We ran a learned potential, quasi-harmonic to first order, on a structure that the potential relaxed and DFT didn't on MgAl38SiSb40 (P-42m) and found that its mean linear thermal expansion at 300 K by a learned potential is 4.2 10⁻⁶/K, its mean linear thermal expansion from 300 to 1000 K by a learned potential is 4.9 10⁻⁶/K, its mean Grüneisen parameter at 300 K by a learned potential is 0.55, its thermal pressure coefficient at 300 K by a learned potential is 0.72 MPa/K, its thermal expansion along a at 300 K by a learned potential is 4.6 10⁻⁶/K and its thermal expansion along b at 300 K by a learned potential is 4.6 10⁻⁶/K. When Lu3Au3Sb4 (I-43d) is calculated with a learned potential, quasi-harmonic to first order, on a structure that the potential relaxed and DFT didn't, the mean linear thermal expansion at 300 K by a learned potential is 11.4 10⁻⁶/K, the mean linear thermal expansion from 300 to 1000 K by a learned potential is 11.6 10⁻⁶/K, the mean Grüneisen parameter at 300 K by a learned potential is 1.92, the thermal pressure coefficient at 300 K by a learned potential is 3.39 MPa/K, the thermal expansion along a at 300 K by a learned potential is 11.4 10⁻⁶/K and the thermal expansion along b at 300 K by a learned potential is 11.4 10⁻⁶/K. We ran a learned potential, quasi-harmonic to first order, on a structure that the potential relaxed and DFT didn't on Zn$_2$CoMn$_9$N$_{12}$ (Fmmm, No. 69) and found that its mean linear thermal expansion at 300 K by a learned potential is 11.9 10⁻⁶/K, its mean linear thermal expansion from 300 to 1000 K by a learned potential is 13.8 10⁻⁶/K, its mean Grüneisen parameter at 300 K by a learned potential is 1.90, its thermal pressure coefficient at 300 K by a learned potential is 6.98 MPa/K, its thermal expansion along a at 300 K by a learned potential is 12.4 10⁻⁶/K and its thermal expansion along b at 300 K by a learned potential is 13.2 10⁻⁶/K. We ran a learned potential, quasi-harmonic to first order, on a structure that the potential relaxed and DFT didn't on Li2O2 (C2/m) and found that its mean linear thermal expansion at 300 K by a learned potential is 18.8 10⁻⁶/K, its mean Grüneisen parameter at 300 K by a learned potential is 1.11 and its thermal pressure coefficient at 300 K by a learned potential is 3.76 MPa/K. We ran a learned potential, quasi-harmonic to first order, on a structure that the potential relaxed and DFT didn't on Mg$_2$TiTaO$_6$ (P1, No. 1) and found that its mean linear thermal expansion at 300 K by a learned potential is 6.5 10⁻⁶/K, its mean linear thermal expansion from 300 to 1000 K by a learned potential is 8.1 10⁻⁶/K, its mean Grüneisen parameter at 300 K by a learned potential is 1.12 and its thermal pressure coefficient at 300 K by a learned potential is 3.19 MPa/K. We ran a learned potential, quasi-harmonic to first order, on a structure that the potential relaxed and DFT didn't on Hf$_2$TiTaAl$_3$ (P6mm, No. 183) and found that its mean linear thermal expansion at 300 K by a learned potential is 8.1 10⁻⁶/K, its mean linear thermal expansion from 300 to 1000 K by a learned potential is 8.6 10⁻⁶/K, its mean Grüneisen parameter at 300 K by a learned potential is 1.49, its thermal pressure coefficient at 300 K by a learned potential is 3.19 MPa/K, its thermal expansion along a at 300 K by a learned potential is 7.8 10⁻⁶/K and its thermal expansion along b at 300 K by a learned potential is 7.8 10⁻⁶/K. When K$_2$Ba$_2$Mg$_7$Ga$_4$F$_{24}$ (Fd$\bar{3}$m, No. 227) is calculated with a learned potential, quasi-harmonic to first order, on a structure that the potential relaxed and DFT didn't, the mean linear thermal expansion at 300 K by a learned potential is 21.5 10⁻⁶/K, the mean Grüneisen parameter at 300 K by a learned potential is 1.53, the thermal pressure coefficient at 300 K by a learned potential is 4.12 MPa/K, the thermal expansion along a at 300 K by a learned potential is 21.5 10⁻⁶/K, the thermal expansion along b at 300 K by a learned potential is 21.5 10⁻⁶/K and the thermal expansion along c at 300 K by a learned potential is 21.5 10⁻⁶/K. We ran a learned potential, quasi-harmonic to first order, on a structure that the potential relaxed and DFT didn't on Li4ICl3 (Pm-3n) and found that its mean linear thermal expansion at 300 K by a learned potential is 36.3 10⁻⁶/K, its mean Grüneisen parameter at 300 K by a learned potential is 1.59, its thermal pressure coefficient at 300 K by a learned potential is 2.95 MPa/K, its thermal expansion along a at 300 K by a learned potential is 36.3 10⁻⁶/K, its thermal expansion along b at 300 K by a learned potential is 36.3 10⁻⁶/K and its thermal expansion along c at 300 K by a learned potential is 36.3 10⁻⁶/K.